When MoSeTe (space group P6_3mc) is calculated with r²SCAN+rVV10, the C13 is 11.99 GPa, the C33 is 48.33 GPa, the C44 is 17.39 GPa and the Poisson's ratio (Voigt–Reuss–Hill average) is 0.209.